Simulation summary

Calculations on AsLu₂O₈Ta [I4̄m2, tetragonal] with r2SCAN yield an atomic volume of 13.4 A^3/atom.

Calculations on As₂KTe [C2/m, monoclinic] with r²SCAN+rVV10 yield an atomic volume of 31.9 A^3/atom.